Crystal  Case  Functional  Remark  Quadrupole coupling C_Q of ²H [MHz]  Field-gradient asymmetry η
amorphous indium gallium zinc oxide with an atomic ratio of In:Ga:Zn = 5:1:6  H atom (neighbours Ga at 1.57 Å (which has 3 O), Zn at 1.72 Å (3 O); nearest O at 2.48 and 2.59 Å) at an O vacancy with one H 3.2 Å away (charge -1; as H on metal; the missing O was bonded to 1 In, 1 Ga and 1 Zn; the metals nearest to the vacant site are In at 1.7 Å, In at 2.0 Å, In at 2.3 Å, Zn at 2.3 Å and Zn at 3.7 Å)  HSE06 on r²SCAN geometries  such values missed their lab check, which had only other elements; a learned potential made the glass; the structure isn't a minimum in HSE06; metals trap two of the electrons, and in HSE06 such forms are almost never as stable as charge +1  0.097  0.15
amorphous indium gallium zinc oxide with an atomic ratio of In:Ga:Zn = 3:1:2  H atom (of a hydroxyl; nearest O at 0.972 and 2.14 Å; its O has Zn at 1.95 Å (which has 4 O), In at 2.26 Å (5 O), In at 2.47 Å (7 O)) at interstitial H (charge -1; as a hydroxyl; nearest metals Zn at 2.6 Å, In at 2.8 Å, Ga at 2.8 Å, In at 2.8 Å and Zn at 2.9 Å)  DFT-r2SCAN  such values missed their lab check, which had only other elements; a learned potential made the glass; it may ionize in a larger cell; metals trap two of the electrons, and in HSE06 such forms are almost never as stable as charge +1  0.274  0.02
amorphous In-Ga-Zn oxide (In:Ga:Zn = 1:4:1)  H atom (neighbours Ga at 1.54 Å (which has 3 O); nearest O at 2.31 and 2.63 Å) at an O vacancy with one H 2.0 Å away (charge -1; as H on metal; the missing O was bonded to 1 In and 2 Ga; the metals nearest to the vacant site are Ga at 1.5 Å, In at 1.6 Å, Ga at 2.3 Å, Ga at 3.3 Å and Zn at 3.6 Å)  HSE06 on r²SCAN geometries  such values missed their lab check, which had only other elements; a learned potential made the glass; metals trap two of the electrons, and in HSE06 such forms are almost never as stable as charge +1  0.079  0.09
amorphous In-Zn-O with In:Zn = 1:2  H atom (neighbours Zn at 1.68 Å (which has 4 O), Zn at 1.73 Å (3 O); nearest O at 2.60 and 2.70 Å) at an O vacancy holding two H (charge 0; as two H on metals; the missing O was bonded to 2 In and 2 Zn; nearest metals In at 2.1 Å, Zn at 2.2 Å, Zn at 2.4 Å, In at 2.8 Å and Zn at 3.0 Å)  DFT-r2SCAN  such values missed their lab check, which had only other elements; a learned potential made the glass; includes a lasting rearrangement of the glass  -0.039  0.80
amorphous In-Ga-Zn oxide (In:Ga:Zn = 2:1:3)  H atom (neighbours Zn at 1.68 Å (which has 3 O), Zn at 1.86 Å (4 O); nearest O at 2.66 and 2.69 Å) at interstitial H (charge -1; as H on metal; nearest metals Zn at 1.7 Å, Zn at 1.9 Å, Zn at 2.5 Å, Zn at 2.8 Å and Zn at 3.1 Å)  LAK on r²SCAN geometries  such values missed their lab check, which had only other elements; a learned potential made the glass; usually not the lowest form at this charge; includes a lasting rearrangement of the glass  0.060  0.10
amorphous In-Ga-O with In:Ga = 2:1  H atom (neighbours Ga at 1.57 Å (which has 3 O), In at 2.28 Å (5 O); nearest O at 2.60 and 2.72 Å) at an O vacancy holding one H (charge -1; as H on metal; the missing O was bonded to 2 In and 2 Ga; nearest metals In at 1.9 Å, Ga at 1.9 Å, Ga at 2.1 Å, In at 2.6 Å and Ga at 3.5 Å)  DFT-r2SCAN  such values missed their lab check, which had only other elements; a learned potential made the glass; metals trap two of the electrons, and in HSE06 such forms are almost never as stable as charge +1  0.080  0.12
amorphous In-Zn-O with In:Zn = 2:1  H atom (of a hydroxyl; nearest O at 0.990 and 1.58 Å; its O has Zn at 1.96 Å (which has 4 O), In at 2.12 Å (6 O)) at interstitial H (charge -1; as a hydroxyl; nearest metals In at 2.5 Å, Zn at 2.5 Å, In at 2.6 Å, In at 2.7 Å and In at 3.0 Å)  LAK on r²SCAN geometries  such values missed their lab check, which had only other elements; a learned potential made the glass; it may ionize in a larger cell; metals trap two of the electrons, and in HSE06 such forms are almost never as stable as charge +1  0.206  0.05
amorphous In-Zn-O with In:Zn = 1:5  H atom (of a hydroxyl; nearest O at 1.022 and 1.56 Å; its O has Zn at 1.99 Å (which has 4 O), Zn at 2.07 Å (4 O), In at 2.17 Å (5 O)) at interstitial H (charge +1; as a hydroxyl; nearest metals Zn at 2.4 Å, Zn at 2.5 Å, Zn at 2.5 Å, Zn at 2.6 Å and In at 2.7 Å)  HSE06 on r²SCAN geometries  such values missed their lab check, which had only other elements; a learned potential made the glass  0.146  0.04
amorphous indium gallium zinc oxide with an atomic ratio of In:Ga:Zn = 2:1:2  H atom (neighbours Zn at 1.58 Å (which has 4 O); nearest O at 2.61 and 2.72 Å; H at 1.68 Å) at two interstitial H from a split H2 (charge 0; as one H on metal and a hydroxyl; the metals nearest to either H are Zn at 1.6 Å, In at 2.7 Å, In at 2.8 Å, Zn at 2.8 Å and In at 3.1 Å)  DFT-r2SCAN  such values missed their lab check, which had only other elements; a learned potential made the glass  0.068  0.03
amorphous InGaZnO4 (a-InGaZnO4)  H atom (neighbours Ga at 1.56 Å (which has 3 O); nearest O at 2.62 and 2.65 Å) at an O vacancy holding one H (charge -1; as H on metal; the missing O was bonded to 1 In, 2 Ga and 1 Zn; nearest metals Ga at 1.5 Å, Zn at 1.7 Å, In at 2.4 Å, Ga at 2.5 Å and Ga at 2.9 Å)  LAK on r²SCAN geometries  such values missed their lab check, which had only other elements; a learned potential made the glass; it may ionize in a larger cell; metals trap two of the electrons, and in HSE06 such forms are almost never as stable as charge +1  0.079  0.04